Within r2SCAN, ZnAuTi [P6_3/mmc, hexagonal] is found to have an Au NQCC (absolute value) of 372 MHz and a highest NQR transition frequency for Au of 186 MHz. Within r2SCAN, AuPtPdMg [Pmmm, orthorhombic] is found to have an Au NQCC (absolute value) of 154 MHz and a highest NQR transition frequency for Au of 82.9 MHz. Within r2SCAN, OsMgO4 [Cmmm, orthorhombic] is found to have an Os NQCC (absolute value) of 183 MHz and a highest NQR transition frequency for Os of 92.0 MHz. Au2PtY [I4/mmm, tetragonal] was studied in r2SCAN, where its Au NQCC (absolute value) equals 8.70 MHz and its highest NQR transition frequency for Au equals 4.35 MHz.